Calculated properties

freestanding HfO2 membrane with (001) faces and 6 cation layers, derived from the monoclinic P21/c polymorph, 2×1 surface cell, unpassivated surfaces, 2 Dy_Hf and 1 V_O per 53 Å² supercell, dopants in the central layers of the slab by r²SCAN+rVV10 (remark: not checked against measurements) -> Dy solution energy with bixbyite Dy2O3 as the Dy source and monoclinic HfO2 as the sink 0.826 eV per Dy, unsigned change in vacuum-level step relative to the undoped film 0.48 eV
fluorinated α-Al2O3(0001), with 15.3 bridging F per nm², then modified (O replaced by 2 F: 0.7 per nm²), recoil ejection of AlF from the surface, outward-normal kick to the whole AlF group incl. shared ligands, 2 Al-O, 3 Al-F and 1 F-Al bonds to the surface, Al 3.50 Å below the highest atom, 1.37 nm² cell, 0 K by r²SCAN+rVV10 on r²SCAN geometries (remark: not checked against measurements) -> single-point removal energy of neutral AlF with no geometry optimization 14.93 eV
Ta_Al substitutional defect at the coincidence interface between NiAl(110) and O-terminated SiO2(0001) (α-quartz), lowest-energy site, one solute atom per 1.74 nm², 15:8 surface unit cell match, twist angle 30°, SiO2 strain 2.9% and 0.8% by r2SCAN (remark: an idealized interface, with no sites tried inside the SiO2; the partner has distorted) -> shortest Ta-O distance from the solute 2.03 Å, shortest Ta-Ni distance from the solute 2.47 Å, Ta solute charge from Bader analysis 1.68 e, μ_Hirshfeld(Ta solute) 0.00 μ_B, site volume of the Ta solute from Voronoi tessellation 13.8 Å^3
OH-functionalized amorphous SiO2 (4.1 groups/nm²), reaction (O)2ZrCl2* + H2O → (O)2ZrCl(OH)* + HCl (co-reactant's ligand exchange; following O-H* + ZrCl4 → O-ZrCl3* + HCl and then O-H* + O-ZrCl3* → (O)2ZrCl2* + HCl; the grafted Zr is bonded to two O and one OH of the surface), slab area 1.45 nm² per cell by r²SCAN+rVV10 (remark: one patch of a glass that a learned potential made) -> zero-point correction to the barrier height measured from the adsorbed reactants -0.14 eV, ZPE correction to the TS energy (relative to separated reactants) -0.04 eV, ZPE correction to the reaction energy from separated reactants to separated products -0.07 eV
HfO2 with the monoclinic P21/c structure and dual cation substitution by Sc (6.25%) and P (6.25%), fully relaxed, single Hf28Sc2P2O64 SQS by HSE06 on r²SCAN+rVV10 geometries (remark: not checked against measurements) -> E_HOMO − E_HOMO(polar Pca2_1 phase), anion-aligned -0.06 eV, CBM relative to the polar Pca21 phase's CBM, anion-aligned -0.43 eV
amorphous In-Ga-Zn-O (In:Ga:Zn = 1:2:1), O atom (bonded to 1 In and 2 Ga; 3.04 Å from the defect) at interstitial H (charge -1; as H on metal; nearest metals Ga at 1.7 Å, In at 2.1 Å, Zn at 3.5 Å, Ga at 3.6 Å and Ga at 3.8 Å) by r2SCAN (remark: such values missed their lab check; a learned potential made the glass; usually not the lowest form at this charge; includes a lasting rearrangement of the glass) -> ¹⁷O quadrupolar coupling constant C_Q -3.64 MHz, quadrupolar asymmetry 0.58
magnesium oxide MgO (Fm-3m), Co_Mg defect, charge +2, spin 1/2, about D3d symmetry, nucleus: Co with 6 O at 1.92 Å, part of the defect and with the most spin by DD-PBE0 on HSE06 geometries (remark: not checked against measurements) -> ⁵⁹Co nuclear quadrupole coupling constant 148 MHz
N adatom on Si/Ti-terminated Ti5Si3(0001) by r²SCAN+rVV10//rev-vdW-DF2 (remark: the same calculation in rev-vdW-DF2 missed its lab check; run without spin, with rev-vdW-DF2's change with spin added; the program warned about an electronic state; an adsorbed atom has sunk below the surface) -> formation energy referenced to gas-phase NH3 and H2 -3.49 eV
Ti2CN (I41/amd), vacancy-assisted Au migration, ordered compound, not a random alloy, X_Ti–V_Ti pair (X = migrating atom) by RPBE on r²SCAN geometries (remark: the same calculation in r2SCAN missed its lab check) -> activation energy for diffusion with a frozen-in vacancy concentration 2.14 eV
nickel silicide Ni2Si (Pnma), vacancy-assisted Nb migration, Ni-site species + V_Ni pair, cell setting with b < a < c by r2SCAN -> Bader charge on Nb in the most stable configuration 1.14 e, magnetic moment of Nb in the lowest-energy state 0 μ_B, ground-state relaxation volume 5.0 Å^3, shortest Nb–Si interatomic distance in the most stable configuration 2.53 Å, shortest Nb–Ni interatomic distance in the most stable configuration 2.62 Å
Se-site-doped 2H-MoSe2 (P63/mmc) with an atomic ratio Br/(Se + Br) of 2.08% (6.7×10²⁰ cm⁻³), layered bulk, neutral dopants in a periodic supercell, undoped r2SCAN+rVV10 lattice parameters, without SOC by LAK on r²SCAN+rVV10 geometries (remark: the same calculation in HSE06 missed its lab check) -> c-axis electron conductivity mass of the pristine host under equivalent rigid-band n-type doping 0.606 m0, optical effective mass normal to c of the undoped host at the same electron density in the rigid-band approximation 0.727 m0
β-Si3N4(0001) with 6.0 NH2 and 6.0 NH per nm², band of the Si-N stretch of NH2 bonded to Si (mixed with the motion of the slab's own bonds; rock of NH2 bonded to Si; 7 modes per cell) at the reacting site after the step N-MoF5* + NH3 → N-MoF4(NH2)* + HF (earlier: MoF6 binds at N-H and loses F as HF; one surface proton had also moved), 1.5 nm² cell by PBEsol (remark: not checked against measurements; the product may have lower forms; rough, from few k-points) -> in-plane IR intensity per cell (x + y) 790 km/mol
Br-modified Si(100) (13.5 Br atoms/nm² added to the clean p(2×2) buckled-dimer surface), recoil ejection of Si2Br5 from the surface, whole Si2Br5 group kicked along the outward surface normal, 1 Si–Si bond to the surface, group's Si atom 3.48 Å below the topmost atom, 1.18 nm² cell, 0 K by RPBE on r²SCAN geometries (remark: the same calculation in r2SCAN missed its lab check on differences between elements' cohesive energies) -> single-point removal energy of neutral Si2Br5 with no geometry optimization 1.01 eV
reaction AlH3(N(CH3)3)* → AlH2(N(CH3)3)* + H* on Al/Sc-terminated Al3Sc(111) precovered with 2.5 Me-amd per nm², 2.03 nm² cell, Me-amd: N,N'-dimethylacetamidinate by harmonic transition-state theory on RPBE//rev-vdW-DF2 (remark: the layer rearranges into a higher form than its reference, and a lower one may exist; it may split as it lands; may be too fast, as any rise to the separated fragments isn't counted; the reactant is unbound in this method, so this means little) -> 200 °C forward rate constant, log10(k/s⁻¹) 11.1, 300 °C forward rate constant, log10(k/s⁻¹) 11.4, 400 °C forward rate constant, log10(k/s⁻¹) 11.6
zinc telluride ZnTe (F-43m), Li_i defect, Δμi = 0 for all elements, relative to the elemental phases by rev-vdW-DF2 with HSE06 band edges (remark: a lower state may be missing; not checked against measurements) -> defect formation energy E^f for a mid-gap Fermi level -0.43 eV, thermodynamically stable charge state at EF = E_VBM + Eg/2 1 e
o-HfO2 (Pca21), C_O defect, 4-coordinate O site, mean O–Hf bond length 2.18 Å, spin-only moments 1 μB (charge +5) and 0 μB (charge +4) by HISS + one-dimensional multiphonon theory with HSE06 coupling (remark: it has rearranged away from the named sites; one charge is never the lowest (negative U); an unsure charge correction; a lower structure may be missing; the repulsion is overstated; such values missed their lab check badly, and real capture can be far faster) -> σp (direct multiphonon, 300 K, q = +4) 1.5e-21 cm²